MoO$_2$I$_2$* → MoOI$_2$* + O* on Mo(110) by harmonic transition-state theory on r2SCAN+rVV10//rev-vdW-DF2 (remark: the same calculation in rev-vdW-DF2 missed its lab check on barriers; it probably has a faster way to split) -> log10 of the rate constant of the forward reaction in s⁻¹ at 200 °C 8.2, log10 of the rate constant of the forward reaction in s⁻¹ at 300 °C 9.0, log10 of the rate constant of the forward reaction in s⁻¹ at 400 °C 9.6, log10 k$_b$ (s⁻¹ per site, unit coverages) at 300 °C 6.6, reactive sticking coefficient at 300 °C (log10) 0.0
the reaction Ru(tmm)(CO)3* → Ru(tmm)(CO)2* + CO* on Ru(0001) precovered with 3.1 tmm per nm², 1.59 nm² cell, tmm: trimethylenemethane by harmonic transition-state theory on r2SCAN+rVV10//rev-vdW-DF2 (remark: the same calculation in rev-vdW-DF2 missed its lab check on clean surfaces' barriers; getting through the layer probably has a higher barrier; may be too fast, as any rise to the separated fragments isn't counted) -> log10 of the rate constant of the forward reaction in s⁻¹ at 200 °C 4.9, log10 of the rate constant of the forward reaction in s⁻¹ at 300 °C 5.7, log10 of the rate constant of the forward reaction in s⁻¹ at 400 °C 6.3, log10 of the reactive sticking coefficient at 300 °C, neglecting site blocking by the layer -6.7